DFT results

formula  case  functional  remark  Bader charge of W (ground state) [e]  Bader charge of W (with the core hole, counting its charge) [e]
bare (110)-oriented tungsten surface  surface W atom (bonded to 10 W, and to O and S of the adsorbate; 0.1 Å above the adsorbate-free surface's top heavy atom) beside reacted SOCl2 (split into S (on W), O (on W) and 2 × Cl (on W)), coverage 0.88 × 10¹⁴ cm⁻²  r2SCAN on r2SCAN+rVV10 geometries  other products may be lower  0.47  -0.07